First-principles data

cubic SrTiO3 (Pm-3m) (+3% biaxial strain in the (001) plane, other dimensions held) was studied in PET-OMAD-S (machine-learned potential), where its energy relative to the unstrained cell equals 25.67 meV/atom and its mean in-plane stress, positive in tension equals 10.84 GPa.

A sheet of ScBiSb2Se2Te4 (+3% uniaxial strain along a shortest lattice vector, other dimensions held) was studied in PET-MAD-S 1.6+D3(BJ) (machine-learned potential), where its energy relative to the unstrained cell equals 4.784 meV/atom and its uniaxial stress, positive in tension equals 1.620 N/m.

Within DFT (PBEsol), Cs2AgSbBr6 double perovskite (Fm-3m) (-1% biaxial strain in the (001) plane) is found to have an energy relative to the unstrained cell of 1.239 meV/atom and a mean in-plane stress, positive in tension of -0.567 GPa.

Within GFN1-xTB (tight binding), anatase TiO2 (+1.5% biaxial strain in the (100) plane) is found to have an energy relative to the unstrained cell of 1.553 meV/atom and a mean in-plane stress, positive in tension of 1.581 GPa.

Within SevenNet-l3i5 (machine-learned potential), Na2TiWO6 (R3) (-1.5% uniaxial strain along [11-20], other dimensions held) is found to have an energy relative to the unstrained cell of 1.814 meV/atom and a uniaxial stress, positive in tension of -3.402 GPa.

Sr2Cu3O5 (Immm) (-1% biaxial strain in the (100) plane) was studied in PET-OMAD-S (machine-learned potential), where its energy relative to the unstrained cell equals 2.483 meV/atom and its mean in-plane stress, positive in tension equals -3.280 GPa.

Within DFT (PBEsol), PbZnO2 (P4/nmm) (+3% biaxial strain in the (001) plane, other dimensions held) is found to have an energy relative to the unstrained cell of 21.03 meV/atom and a mean in-plane stress, positive in tension of 6.334 GPa.

CuHFCl (R3m) (+2% biaxial strain in the (0001) plane) was studied in DFT-LDA, where its energy relative to the unstrained cell equals 3.858 meV/atom and its mean in-plane stress, positive in tension equals 1.974 GPa.

SnGe (R3m) (+1.5% biaxial strain in the (0001) plane) was studied in GFN1-xTB (tight binding), where its energy relative to the unstrained cell equals 3.441 meV/atom and its mean in-plane stress, positive in tension equals 1.189 GPa.

Within MACE-MPA-0 (machine-learned potential), δ-H3AlO3 (+1% biaxial strain in the (001) plane) is found to have an energy relative to the unstrained cell of 1.049 meV/atom and a mean in-plane stress, positive in tension of 2.363 GPa.

delafossite YCuO2 (R-3m) (+1% uniaxial strain along [0001]) was studied in DFT (PBE), where its energy relative to the unstrained cell equals 1.002 meV/atom and its uniaxial stress, positive in tension equals 2.037 GPa.

Within DFT (PBEsol), SrCa2F6 (P-3m1) (-3.6% biaxial strain in the (0001) plane, other dimensions held) is found to have an energy relative to the unstrained cell of 23.09 meV/atom and a mean in-plane stress, positive in tension of -7.933 GPa.

Within SevenNet-l3i5 (machine-learned potential), Cs2SnGeI6 (P4/m) (-3% uniaxial strain along [001], other dimensions held) is found to have an energy relative to the unstrained cell of 5.005 meV/atom and a uniaxial stress, positive in tension of -1.231 GPa.

Within Tersoff (force field), GeSi7 (R3m) (+1% biaxial strain in the (0001) plane) is found to have an energy relative to the unstrained cell of 2.621 meV/atom and a mean in-plane stress, positive in tension of 2.045 GPa.

ScGa3O6 (Cm) (+2% biaxial strain in the (001) plane) was studied in PET-OMAD-S (machine-learned potential), where its energy relative to the unstrained cell equals 5.028 meV/atom and its mean in-plane stress, positive in tension equals 4.011 GPa.

ZrTiS2Se2 (P3m1) (-3% biaxial strain in the (0001) plane) was studied in DFT-LDA, where its energy relative to the unstrained cell equals 16.35 meV/atom and its mean in-plane stress, positive in tension equals -4.671 GPa.

Ga2AlP3 (P3m1) (+2% biaxial strain in the (0001) plane) was studied in r2SCAN meta-GGA, where its energy relative to the unstrained cell equals 9.996 meV/atom and its mean in-plane stress, positive in tension equals 3.843 GPa.

Within PET-MAD-S 1.6 (machine-learned potential), TaW2Mo3 (Pm) (-1.5% uniaxial strain along [100]) is found to have an energy relative to the unstrained cell of 3.036 meV/atom and a uniaxial stress, positive in tension of -4.100 GPa.

MgZnSi2O6 (Cm) (+0.5% biaxial strain in the (100) plane) was studied in rigid-ion Morse (force field), where its energy relative to the unstrained cell equals 0.443 meV/atom and its mean in-plane stress, positive in tension equals 1.413 GPa.

Within PET-OMat-S (machine-learned potential), ScCo4Si (P-6m2) (+2.4% biaxial strain in the (0001) plane, other dimensions held) is found to have an energy relative to the unstrained cell of 13.86 meV/atom and a mean in-plane stress, positive in tension of 6.846 GPa.

Within SevenNet-0 (machine-learned potential), Mn2FePd3 (Cmmm) (+5.4% shear strain between [100] and [001]) (remark: doubtful: it relaxed to a cell whose proportions differ from the given one's by over 8%) is found to have an energy relative to the unstrained cell of 12.71 meV/atom and a shear stress of 5.846 GPa.

Mn2ZrTiO6 (R3) (+2.4% biaxial strain in the (0001) plane) was studied in rigid-ion Morse (force field) (remark: not the ground state), where its energy relative to the unstrained cell equals 11.38 meV/atom and its mean in-plane stress, positive in tension equals 6.293 GPa.

HfZr2Nb2N5 (R3m) (-1.6% biaxial strain in the (0001) plane) was studied in r2SCAN meta-GGA (remark: doubtful), where its energy relative to the unstrained cell equals 8.204 meV/atom.

PbZn3Se2Te2 (Cm) (+1.2% biaxial strain in the (010) plane) was studied in SevenNet-l3i5+D3(BJ) (machine-learned potential), where its energy relative to the unstrained cell equals 1.384 meV/atom and its mean in-plane stress, positive in tension equals 0.662 GPa.